DFT results

trigonal PtCuAl3 [P3m1, no. 156], neutral Pt self-interstitial (Pt_i), relative to the pure elements, supercell of 30 atoms
functional: RPBE
remark: doubtful: it includes the strain energy of another functional's geometry
formation enthalpy: -1.34 eV

trigonal Cd4Hg2SSe5 [P3m1, no. 156], Te dopant on a Se site (Te_Se) (site 5 of 5), 1 out of 15
functional: HSEsol
calculated maximum gap around the Fermi energy: 0.634 eV
calculated HOMO-LUMO gap: 0.634 eV

CuSe2 [Pnnm], (100) surface, 7.4 Å film
functional: optB88-vdW
work function Φ: 5.16 eV

In6Se3Te2S [Cm]
functional: PET-OMat-S+D3(BJ) (machine-learned potential)
isotropic shear modulus μ (Hill approximation): 13.17 GPa
aggregate Young's modulus Y (VRH): 33.74 GPa
max. Γ phonon freq. (computed cell): 269.4 cm^-1
alloy formation enthalpy from the R3m parent compounds In2SeS and In2SeTe: -5.016 meV/atom

A15 V3As [Pm-3n, no. 223]
functional: DFT-PBEsol
cell parameter a: 4.672 Å
density: 7.417 g/cm^3
average nearest-neighbor distance ⟨dNN⟩: 2.405 Å
average distance from V to its 14 nearest neighbors: 2.715 Å
experiment: a = 4.743 Å (A15)

orthorhombic Cd4HgTe5 [Imm2, no. 44]
functional: DFT-PBEsol
cell volume per atom: 34.4 Å³ per atom

orthorhombic Cs3V2CrF12 [Amm2, no. 38]
functional: DFT-PBEsol
cell volume per atom: 17.2 Å³ per atom

TiSiC2 [P63mc], neutral C vacancy (next to 1 Si and 3 Ti), 32-atom cell
functional: DFT-HSE06
calculated HOMO-LUMO gap: 0.000 eV
largest local spin magnetic moment μ_spin: 0.475 Bohr magnetons

cubic Cd3Ag5Zn8 [Pm-3m, no. 221]
functional: DFT-PBEsol
DOS near EF (about ±0.4 eV): 0.232 states/eV per atom

CoAg [P-6m2], (11-20) surface, 4.0 Å film
functional: MACE-MPA-0 (machine-learned potential)
surface energy σ: 1.12 J/m2

rhombohedral ScZnInO4 [R3m, no. 160], neutral Zn self-interstitial (Zn_i), relative to the pure elements, supercell of 28 atoms
functional: AM05
remark: doubtful: it includes the strain energy of another functional's geometry
formation enthalpy: 3.34 eV

tungsten telluride (WTe2), 2D form
functional: DFT-r2SCAN
ionization potential (IP): 4.87 eV

matlockite-type SrFI, 2D form, 2 monolayers
functional: DFT (LDA)
calculated VBM–CBM gap: 4.17 eV

tetragonal yttrium dicarbide
functional: DFT (LDA)
DOS near EF (about ±0.2 eV): 0.258 states/eV per atom
mean Fermi speed: 9.374 10⁵ m/s

2H-tantalum(IV) sulfide, As dopant on a S site (As_S), 1 out of 16
functional: PBE+D3(BJ)
cell parameter a: 3.305 Å
unit-cell edge length c: 11.99 Å
average bond length at the dopant site (3 nearest neighbors): 2.604 Å
volumetric strain based on volume per atom: -0.086 %

TaNbC [P3m1], (11-20) surface, 6.2 Å film
functional: DFT-r2SCAN
work function Φ: 3.43 eV